DFT results

formula, case, theory, remark, result
a Si dangling bond (backed by two Si and one O) near the interface of HfSiO4 on Si(001), "0.6 Å into the Si from interface 2, the lower (001) face of Si against HfSiO4, total charge 0, reaction: Si• + H2S → Si-SH + H", HSE06, "one path at one site in one model; the bonds that change differ from those named; the released atom ends up bonded, not free; not checked against measurements", energy of the transition state relative to the neutral dangling bond alone and H2S in the gas 1.41 eV; energy of the final state relative to the neutral dangling bond alone and H2S in the gas 0.53 eV
"unsaturated Si bond on an Si atom bonded to one Ge, one O and one Si near the interface of HfO2/SiO2 on Si0.5Ge0.5(001) with the in-plane lattice constant of Si", "0.7 Å into the Si0.5Ge0.5 from interface 1, the upper (001) face of Si0.5Ge0.5 against SiO2, total charge 0, reaction: among the atoms of Si• + H2S, a step that breaks Ge-Si, Hf-S and S-H and forms Si-H and Si-S", r2SCAN+rVV10, one path at one site in one model; a more direct path may be much lower; not checked against measurements, energy of the transition state relative to the neutral dangling bond alone and H2S in the gas 0.56 eV